Computed values

formula, system, functional, remark, ¹¹⁵In C_Q magnitude averaged over all sites [MHz], average magnitude of C_Q(¹¹⁵In) for the 15 In atoms bonded to 5 O [MHz], average magnitude of C_Q(¹¹⁵In) for the 7 In atoms bonded to 6 O [MHz]
amorphous InGaZnO4 with a low mass density of 5.24 g cm⁻³, "24 In atoms, defect-free, quenched sample 8", LAK on r2SCAN geometries, "such values missed their lab check, which had only other elements; a learned potential made the glass", 213, 215, 206